Calculations on an I atom (bonded to Si, and to Ga of the surface; one of 2 alike) of intact adsorbed SiH2I2 on bare GaN(10-10) (coverage 1.01 per nm²) with r2SCAN ΔSCF on r2SCAN+rVV10 geometries (remark: its lab check passed, but had no case like this; at best metastable, as a reacted form is lower) yield an EB(I 3d5/2) (adsorbate-free surface E_vac = 0, calibrated to one experimental line) of 626.43 eV.
Calculations on an I atom (bonded to Ti, and to Ni of the surface; one of 2 alike) of intact adsorbed TiI4 on bare (010) surface of NiSi (space group Pnma, b < a and b < c) (adsorption density 0.89 nm⁻²) with RPBE ΔSCF on r2SCAN+rVV10 geometries (remark: its lab check passed, but had no case like this; the thin slab distorts; the surface is metastable, as it has a lower form; partly dissociated, with a bond stretched by over 18%; at best metastable, as a reacted form is lower) yield an I 3d5/2 core-level binding energy (CLBE, Fermi-level reference, aligned to one measured peak) of 619.20 eV.
Calculations on an I atom (in H2IO3Si; bonded to Si; accepting an H bond from O) of the adsorbed product of the step O-SiH2I* + O3 → O-SiHI(OOOH)* (earlier: SiH2I2 binds at O-H and loses I as HI) on hydroxylated α-cristobalite SiO2(101) (single silanols, 4.9 OH/nm²) (adsorption density 0.61 nm⁻²) with HSE06 ΔSCF on r2SCAN+rVV10 geometries (remark: its lab check passed, but had no case like this; the product may have lower forms) yield an EB(I 3d5/2) (adsorbate-free surface E_vac = 0, calibrated to one experimental line) of 626.55 eV.
With PBEsol ΔSCF on r2SCAN+rVV10 geometries, we obtain for an I atom (bonded to Ti, and to Ir of the surface) of intact adsorbed TiI4 on bare Ir(111) (coverage 0.98 per nm²) (remark: its lab check passed, but had no case like this; partly dissociated, with a bond stretched by over 18%; at best metastable, as a reacted form is lower) an I 3d5/2 core-level binding energy (CLBE, Fermi-level reference, aligned to one measured peak) of 619.51 eV.
With r2SCAN ΔSCF on r2SCAN+rVV10 geometries, we obtain for an I atom (in H2ISi; bonded to Si) of reacted SiH2I2 (split into H2ISi (on O) and I (on In)) on clean bixbyite In2O3(111) surface (adsorption density 0.56 nm⁻²) (remark: its lab check passed, but had no case like this; other products may be lower) an EB(I 3d5/2) (adsorbate-free surface E_vac = 0, calibrated to one experimental line) of 626.17 eV.
With PBEsol ΔSCF on r2SCAN+rVV10 geometries, we obtain for an I atom (in H2ISi; bonded to Si) of reacted SiH2I2 (split into H2ISi (on N) and I (with no bond to the surface)) on Si(100)-2×1 surface saturated with H–Si–Si–NH2 dimers, all oriented the same way within a row (adsorption density 0.85 nm⁻²) (remark: its lab check passed, but had no case like this; other products may be lower) an EB(I 3d5/2) (adsorbate-free surface E_vac = 0, calibrated to one experimental line) of 624.83 eV.
With HSE06 ΔSCF on r2SCAN+rVV10 geometries, we obtain for an I atom (bonded to Si; accepting an H bond from O) of intact adsorbed SiH2I2 on hydroxylated (0001) slab of wurtzite ZnO (bridging OH: 5.6 nm⁻²) (adsorption density 0.92 nm⁻²) (remark: its lab check passed, but had no case like this; the slab has an unscreened polarization field; the slab's own field lowers the top's lines by roughly 0.2 eV against the substrate's; at best metastable, as a reacted form is lower; a bond of the surface opens) an EB(I 3d5/2) (adsorbate-free surface E_vac = 0, calibrated to one experimental line) of 621.78 eV.
With r2SCAN ΔSCF on r2SCAN+rVV10 geometries, we obtain for an I atom (bonded to Zr of the surface; accepting an H bond from O) of reacted HI (split into I (on Zr) and H (on O)) on pristine (-111) facet of m-ZrO2 (adsorption density 0.75 nm⁻²) (remark: its lab check passed, but had no case like this; other products may be lower) an EB(I 3d5/2) (adsorbate-free surface E_vac = 0, calibrated to one experimental line) of 624.00 eV.
With PBEsol ΔSCF on r2SCAN+rVV10 geometries, we obtain for an I atom (bonded to Si of the surface) of reacted SiH2I2 (split into H2ISi (on N and Si) and I (on Si)) on bare β-Si3N4(0001) (coverage 0.67 per nm²) (remark: its lab check passed, but had no case like this; the surface is metastable, as it has a lower form; other products may be lower) an EB(I 3d5/2) (adsorbate-free surface E_vac = 0, calibrated to one experimental line) of 625.47 eV.